First-principles data

DFT-r2SCAN gives a SrMg4Ge2(110) slab (space group P42/mnm, tetragonal) (top layer 2 Mg, then Mg2Ge and, on the other side, top layer Sr2Ge2, then 2 Mg) a surface energy averaged over both terminations of 0.84 J m-2 and an average tensile surface stress (τ11 + τ22)/2 of 0.3 N/m.

PBE0 gives a substitutional strontium impurity at the hafnium site complexed with a substitutional gallium impurity at the hafnium site (SrHf–GaHf) in HfZrO4 (space group Pc, monoclinic) (chemically ordered alloy) (remark: the host may rearrange around Ga_Hf–Sr_Hf(-1)) a (1−/3−) level relative to the valence band maximum of 2.20 eV.

DFT-r2SCAN gives a HfCuSiAs(101) slab (space group P4/nmm, tetragonal) (top layer As, then CuSi) a displacement of surface arsenic atoms away from the middle of the slab of 0.14 Å.

r2SCAN+U+rVV10 gives TiCl3 (space group C2/c) an energy cost of exfoliation per unit area (ΔE_exf) of 11.9 meV/Å^2, an E_exfoliation of 49 meV atom⁻¹, a depth of the monolayer valence band maximum below the vacuum level of 6.64 eV and a 1L electron affinity of 4.85 eV.

r2SCAN with HSE06 band edges predicts that a copper interstitial (Cu_{i}) in low quartz (SiO2) (at the defect's most favorable μ limit) has a defect formation energy at mid-gap of 2.29 eV.

DFT-r2SCAN gives a hexagonal La(OH)3(10-10) slab (space group P63/m, hexagonal) (top layer O, then 2 H) a surface energy per unit area of 0.40 J m-2.

DFT-HSE06 predicts that a missing tungsten atom complexed with a substitutional phosphorus impurity at the selenium site (VW–PSe) in 2H-WSe2 (remark: P_Se–v_W(+1) can rearrange into a lower defect; P_Se–v_W can rearrange into a lower defect) has a complex binding energy (p-type limit, EF = Ev, isolated defects minus complex) of 0.86 eV.

r2SCAN with HSE06 band edges gives O vacancy in Ba3(PO4)2 (space group R-3m) (site 18h at 0.15 0.85 0.57, in the growth that favours it most) (remark: further charges may be stable) a defect formation energy at mid-gap of 1.00 eV.

r2SCAN with HSE06 band edges gives a substitutional chlorine impurity at the oxygen site (ClO) in Mg2Pt3O8 (space group C2/m, monoclinic) (4i site, fractional coordinates 0.4, 0, 0.63, in equilibrium with the competing phases the host would decompose into) (remark: further charges may be stable) a defect formation energy at mid-gap of 2.85 eV.

DFT-HSE06 gives Ag vacancy in Ag2ZnSiS4 (space group Pmn21) (remark: further charges may be stable) a (1+/1−) level relative to the valence band maximum of 0.16 eV and a (1+/1−) level's depth below the conduction band minimum of 2.38 eV.

DFT-r2SCAN gives a Zn3Ta2O8(110) slab (space group C2/c, monoclinic) (top layer 2 O, then Zn, from the bulk band edges) an ionization potential of 7.66 eV.

r2SCAN with HSE06 band edges predicts that interstitial sulfur (S_{i}) in Er2HfS5 (space group Pnma, orthorhombic) (at the defect's most favorable μ limit) (remark: further charges may be stable) has a defect formation energy at mid-gap of 2.19 eV.

r2SCAN+rVV10 gives Nb3SBr3Cl4 (space group P3m1) a formation energy per atom of -1.44 eV per atom.

r2SCAN with HSE06 band edges gives a substitutional aluminum impurity at the indium site (AlIn) in InF3 (space group R-3c, rhombohedral) a number of unpaired electrons in the +1 charge state of 1 and a number of unpaired electrons in the 0 charge state of 0.00.

DFT-r2SCAN gives a Ca2Pt2Cd(001) slab (space group Immm, orthorhombic) (top layer Ca, then Pt2Cd) a work function of 2.34 eV.

r2SCAN with HSE06 band edges gives a hydrogen interstitial (H_{i}) in NdB3O6 (space group C2/c, monoclinic) (at the defect's most favorable μ limit) a defect formation energy at mid-gap of 1.77 eV.